Calculated properties

A 2D slab of monoclinic NbS₂Se₂Sn (Pm, No. 6) (3 layers) was studied in PBE+D3(BJ), where its density of states within about 0.2 eV of the Fermi level equals 0.397 states/eV per atom.

Within r2SCAN+SOC, the (110) surface of Zr2CN (P4/mmm) (13.8 Å film) is found to have a density of states within about 0.2 eV of the Fermi level of 0.243 states/eV per atom.

tetragonal tungsten disilicide (110) (I4/mmm, No. 139) (11.3 Å film) was studied in PBE, where its density of states within about 0.2 eV of the Fermi level equals 0.467 states/eV per atom.

hexagonal CGeSi₂ (P6₃mc, No. 186) was studied in PBEsol, where its density of states within about 0.2 eV of the Fermi level equals 0.241 states/eV per atom.

Within LDA, the (110) surface of CoCuAl (F-43m) (5.8 Å film) is found to have a density of states within about 0.2 eV of the Fermi level of 1.075 states/eV per atom, a spin polarisation near the Fermi level of -62.97 % and a largest spin moment on one atom of 1.055 μB.

Within LDA, tetragonal C₂NTaZr₂ (001) (I4/mmm, No. 139) (13.7 Å film) is found to have a density of states within about 0.2 eV of the Fermi level of 0.350 states/eV per atom.

Within PBEsol, rhombohedral scandium niobium carbide ScNbC₂ (101̄0) (R3̄m, No. 166) (5.5 Å film) is found to have a density of states within about 0.2 eV of the Fermi level of 0.724 states/eV per atom.

Within PBE, orthorhombic AsPRu₂ (100) (Pmn2₁, No. 31) (9.6 Å film) is found to have a density of states within about 0.2 eV of the Fermi level of 0.683 states/eV per atom.

Within PBE, monoclinic intermetallic AgCu₂Sn (100) (P2₁/m, No. 11) (10.0 Å film) is found to have a density of states within about 0.2 eV of the Fermi level of 0.360 states/eV per atom.

Within PBEsol, a (001) slab of Pd (palladium) (5.9 Å film) is found to have a density of states within about 0.2 eV of the Fermi level of 2.249 states/eV per atom.

Within PBE, orthorhombic intermetallic Co₄Pd (010) (Immm, No. 71) (7.1 Å film) is found to have a density of states within about 0.2 eV of the Fermi level of 1.240 states/eV per atom, a spin polarisation near the Fermi level of -76.82 % and a largest spin moment on one atom of 1.901 μB.

Within PBE, a (11-20) film of MoC (about 7 Å thick) is found to have a density of states within about 0.2 eV of the Fermi level of 0.469 states/eV per atom.

monoclinic intermetallic Ni₂Cu₅ (100) (C2/m, No. 12) (4.0 Å film) was studied in AM05 (remark: doubtful), where its density of states within about 0.2 eV of the Fermi level equals 0.916 states/eV per atom.

Within r2SCAN, orthorhombic hafnium titanium silicide HfTiSi₄ (110) (F222, No. 22) (4.2 Å film) is found to have a density of states within about 0.2 eV of the Fermi level of 0.360 states/eV per atom.

Within PBEsol, L12 Fe₃Pt (111) (6.5 Å film) is found to have a density of states within about 0.2 eV of the Fermi level of 1.316 states/eV per atom, a spin polarisation near the Fermi level of -75.25 % and a largest spin moment on one atom of 2.890 μB.

A (001) slab of TiN (titanium nitride) (8.4 Å film) was studied in PBEsol, where its density of states within about 0.2 eV of the Fermi level equals 0.518 states/eV per atom.

monoclinic Ge₂MoSi₂W (110) (C2/m, No. 12) (9.0 Å film) was studied in PBEsol, where its density of states within about 0.2 eV of the Fermi level equals 0.495 states/eV per atom.

orthorhombic niobium iridium silicide NbIrSi (100) (Pnma, No. 62) (12.8 Å film) was studied in PW91, where its density of states within about 0.2 eV of the Fermi level equals 0.442 states/eV per atom.

Within r2SCAN, hexagonal intermetallic Mn₃Sn (0001) (P6₃/mmc, No. 194) (6.4 Å film) is found to have a density of states within about 0.2 eV of the Fermi level of 0.894 states/eV per atom, a spin polarisation near the Fermi level of -42.08 % and a largest spin moment on one atom of 3.404 μB.

The (110) surface of Ni2GeSi (Pmm2) (4.5 Å film) was studied in LDA, where its density of states within about 0.2 eV of the Fermi level equals 0.410 states/eV per atom.

Within LDA (VWN), hcp cobalt (0001) (P6₃/mmc, No. 194) (15.9 Å film) is found to have a density of states within about 0.2 eV of the Fermi level of 0.900 states/eV per atom, a spin polarisation near the Fermi level of -61.65 % and a largest spin moment on one atom of 1.699 μB.

Within PBEsol, rhombohedral intermetallic IrCo₆ (R3̄, No. 148) is found to have a density of states within about 0.2 eV of the Fermi level of 1.477 states/eV per atom, a spin polarisation near the Fermi level of -30.13 % and a largest spin moment on one atom of 1.515 μB.

rhombohedral hafnium tantalum carbide HfTaC₂ (112̄0) (R3̄m, No. 166) (6.4 Å film) was studied in r2SCAN, where its density of states within about 0.2 eV of the Fermi level equals 0.374 states/eV per atom.

Within PBE+U, TiNbO4 (Cmmm) is found to have a density of states within about 0.2 eV of the Fermi level of 0.506 states/eV per atom.